| Compound | Symmetry | Case | Functional | Remark | Result |
|---|---|---|---|---|---|
| YIn3AlN5 | Imm2 | on the lattice of ScIn3AlN5 | mTASK | - | m_h* (harmonic average over directions) 0.618 m_0 |
| ZnSiCl6 | #148 | - | GGA-PBEsol | - | m_h* (harmonic average over directions) 1.367 m_0 |
| LiTiRhGe | #216 | - | r2SCAN meta-GGA | doubtful | m_h* (harmonic average over directions) 0.878 m_0 |
| GeH3BCl5AsSi | P21/m | at 1 GPa | r²SCAN+D3(BJ) | doubtful | m_h* (harmonic average over directions) 1.640 m_0 |
| NaIn2I3 | #71 | - | LAK | - | m_h* (harmonic average over directions) 0.529 m_0 |
| CdZn7S7Se | #156 | - | GGA-PBEsol | - | m_h* (harmonic average over directions) 0.428 m_0; median optical transition energy E_med 5.900 eV |
| wurtzite-stannite Cu2ZnGeS4 | #31 | - | TASK | - | m_h* (harmonic average over directions) 0.678 m_0 |
| SnSiSSe3 | #11 | - | DFT-LDA | - | m_h* (harmonic average over directions) 0.411 m_0 |
| C6H9N3S2 | P21 | - | DFT-LDA | - | m_h* (harmonic average over directions) 2.997 m_0 |
| MgCd5S5Se | P3m1 | - | r2SCAN meta-GGA | - | m_h* (harmonic average over directions) 0.462 m_0 |
| RbCuMnTe2 | #119 | - | MS-PBEl | doubtful | m_h* (harmonic average over directions) 0.433 m_0 |
| MgCuInTe3 | Cm | - | WC | doubtful | m_h* (harmonic average over directions) 0.211 m_0 |
| Hg3Mg5S7Se | P3m1 | +1% biaxial strain in the (0001) plane | DFT-LDA | - | m_h* (harmonic average over directions) 0.382 m_0 |
| Rb2Na2Pb4SbAs3 | #8 | - | GGA-PBEsol | doubtful: the gap is so narrow that the bands may be inverted | m_h* (harmonic average over directions) 0.398 m_0 |
| Zr2N2O | #139 | (100)-plane biaxial strain: +3%, cell clamped out of plane | HSE06 hybrid DFT | doubtful | m_h* (harmonic average over directions) 0.737 m_0 |
| C2H2N6O4 | #14 | - | EV93 | doubtful | m_h* (harmonic average over directions) 7.373 m_0 |